| Formula | Space group | System | Theory | Result | expt. |
|---|---|---|---|---|---|
| CdNiSm<sub>4</sub> | F-43m | - | DFT-r2SCAN | energy of the cheapest swap of two unlike atoms 0.94 eV | - |
| In<sub>2</sub>Co<sub>3</sub>O<sub>8</sub> | C2/m | - | r2SCAN+U | formation energy -1.4 eV/atom | - |
| Mg3(AsO4)2 | Cmce | neutral O vacancy, O-rich | r2SCAN+U | formation energy 3.1 eV | - |
| CdSe<sub>2</sub>O<sub>5</sub> | C2/c | - | r2SCAN+rVV10 | formation energy -1.0 eV/atom | CdSe2O5 (phase not stated): formation enthalpy -828 kJ/mol (298.15 K) |
| BeCAs<sub>2</sub> | I-42d | - | r2SCANh | magnetic moment 0.0 μB/atom | - |
| Ca2Nb5O9 | P4/mmm | - | DFT-r2SCAN | formation energy -2.7 eV/atom | - |
| D022 Al<sub>3</sub>Nb(112) surface | - | - | DFT-r2SCAN | work function 4.3 eV | - |
| CrNdO<sub>4</sub> | I4<sub>1</sub>/amd | - | r2SCAN+U, with HSE06's ε∞ | highest vibration at Γ, with the longitudinal shift 968 cm⁻¹ | - |
| AlTi<sub>6</sub>Sb(321) surface | Pm-3 | - | DFT-r2SCAN | work function 3.6 eV | - |
| ZnAs2 | P21/c | - | DFT-HSE06 | calculated band gap 0.9 eV | band gap 0.92 eV |
| FeSbSe | P21/c | - | r2SCAN+rVV10 | shear modulus 97 GPa; Young's modulus 230 GPa | - |
| EuI<sub>3</sub> | Cmcm | - | r2SCAN+rVV10 | density 5.85 g/cm³; energy above competing phases 27 meV/atom; cohesive energy 3.10 eV/atom; states at Fermi level 1.14 per eV per atom | - |